DFT results

rearranged form of bare monoclinic HfO2(001), recoil ejection of Hf from the surface, kick along the outward normal to the Hf atom, which has 5 Hf-O bonds to the surface and lies 0.92 Å below the highest atom, 1.06 nm² cell at 0 K; r2SCAN molecular dynamics (remark: not checked against measurements; may be off, as the trajectory didn't conserve energy well); outward kinetic energy left to the HfO2 once it has escaped (estimated after a recoil of 15.09 eV) 0.81 eV